Calculated properties

amorphous SiO2 surface bearing 4.1 OH groups per nm², reaction O-H* + PCl3 → O-PCl2* + HCl, 10 Pa gas pressure, 1.45 nm² cell | transition-state theory on rev-vdW-DF2//r2SCAN+rVV10 (remark: this method missed its lab check on sticking probabilities; one patch of a glass that a learned potential made; the slab has a lower form) | Arrhenius activation energy of the reaction from the adsorbed state (250 °C): 1.30 eV | log10 of the rate constant of the reaction from the adsorbed state in s⁻¹ (250 °C): -0.3 | log10 of the reverse rate constant in s⁻¹ (250 °C): 1.3 | log10 of the reaction probability per collision (250 °C): -11.7
amorphous Si3N4 surface with 4.3 NH2 nm⁻² and 4.3 NH nm⁻², reaction [C5H7O2]* + Ru(tmm)(CO)3 → [C5H7O2]Ru(tmm)(CO)2* + CO (Ru(tmm)(CO)3 = tricarbonyl(trimethylenemethane)ruthenium) at a full inhibitor layer of acetylacetone (enol) (bound by Hacac + NH2* → C5H7O2* + NH3; 3.4 per nm²), less one molecule per cell,, 10 Pa gas pressure, 1.16 nm² cell | transition-state theory on rev-vdW-DF2//r2SCAN+rVV10 (remark: not checked against measurements; an unconfirmed saddle; its edge-sharing tetrahedra may be unusually reactive; one patch of a glass that a learned potential made; the slab has a lower form; with estimated vibrations) | Arrhenius activation energy of the reaction from the adsorbed state (250 °C): 1.81 eV | log10 of the rate constant of the reaction from the adsorbed state in s⁻¹ (250 °C): -4.0 | log10 of the reverse rate constant in s⁻¹ (250 °C): 6.0 | log10 of the reaction probability per collision (250 °C): -17.0
bare (0001) face of ruthenium, reaction HfCl4 → HfCl3* + Cl* at a full inhibitor layer of hexafluoroacetylacetone (enol) (bound by Hhfac → C5HO2F6* + ½ H2; 2.5 per nm²), 10 Pa gas pressure, 1.57 nm² cell | transition-state theory on optB88-vdW//r2SCAN+rVV10 (remark: not checked against measurements; from a constrained structure, not a true saddle; the inhibitors move aside, over an unknown barrier; the top may be a constrained point on the way into the layer; with estimated vibrations) | Arrhenius activation energy of the reaction from the adsorbed state (250 °C): 0.68 eV | log10 of the rate constant of the reaction from the adsorbed state in s⁻¹ (250 °C): 5.5 | log10 of the reverse rate constant in s⁻¹ (250 °C): 6.0 | log10 of the forward rate per site in s⁻¹, ignoring the reverse reaction (250 °C): -3.2
amorphous Al2O3 with 7.2 OH per nm², reaction [C4H9O3P]H* + MoOCl4 → [C4H9O3P]MoOCl3* + HCl at a full inhibitor layer of butylphosphonic acid (bound by BuPO3H2 + OH* → PC4H10O3* + H2O; 5.4 per nm²), 1.11 nm² cell, gas at 10 Pa | transition-state theory on HSE06-D3(BJ)//r2SCAN+rVV10 (remark: not checked against measurements; from a constrained structure, not a true saddle; one patch of a glass that a learned potential made; the reference layer relaxed to a lower form; the slab has a lower form; the true top may be higher; with estimated vibrations) | Arrhenius activation energy of the reaction from the adsorbed state (400 °C): 1.49 eV | log10 of the rate constant of the reaction from the adsorbed state in s⁻¹ (400 °C): 1.1 | log10 of the reaction probability per collision (400 °C): -12.2